Simulation summary

Task: estimate the GGA-PBE result for Ge (111) (H-passivated thin film, t = 6.6 Å).
Answer: γ (relative to bulk and molecular H2) 0.287 J m-2

Q: What does WC give for Si (001) (H-passivated thin film, t = 10.9 Å) (remark: doubtful: it includes the strain energy of another functional's geometry)?
A: The γ (relative to bulk and molecular H2) is 0.478 J m-2.

Q: What does LDA give for SiGe (100) (space group Iba2) (H-passivated thin film, t = 10.2 Å) (remark: doubtful: it includes the strain energy of another functional's geometry)?
A: The γ (relative to bulk and molecular H2) is 0.149 J m-2.

Q: What does SevenNet-l3i5 (machine-learned potential) give for 2H-SiC (11-20) (space group P63mc) (H-passivated thin film, t = 7.7 Å)?
A: The γ (relative to bulk and molecular H2) is -0.086 J m-2.

Q: What does BLYP give for C (110) (space group Fd-3m) (H-passivated thin film, t = 7.5 Å)?
A: The γ (relative to bulk and molecular H2) is -0.913 J m-2.